First-principles data

1. Hf2Al3 (Fdd2, orthorhombic), r2SCAN cell and atomic positions, with b > a > c: r2SCAN + spin-orbit coupling + Boltzmann transport with a constant mean free path (remark: the same calculation in r2SCAN missed its lab check) apparent charge-carrier density from the modulus of the mean Hall constant at 295 K 1.40 ×10²² cm⁻³, Hall-effect mobility at 295 K per nm of carrier mean free path 2.37 cm²/(V s)